| formula | functional | W_sep [J/m²] | minimum interfacial distance [Å] | interface dipole (ID) [eV] |
|---|---|---|---|---|
| zinc-blende BN (100) deposited on orthorhombic CaSnO₃ (010) | r²SCAN+rVV10 | 2.80 | 1.39 | 0.544 |